First-principles data

Fe2Ni3 [C2/m], (100) facet, 10.7 Å film / GGA-PBEsol / work function 4.4 eV
CoAuSi4 [R-3m], (11-20) facet, 5.9 Å film / DFT-LDA / work function 5.1 eV